Pd4Cu3In (P4/mmm) by DFT-r2SCAN -> Pd 4d contribution to N(E$_F$) in states per eV per Pd atom 0.16, Cu 3d contribution to N(E$_F$) in states per eV per Cu atom 0.11, In 5s contribution to N(E$_F$) in states per eV per In atom 0.064, In 5p contribution to N(E$_F$) in states per eV per In atom 0.32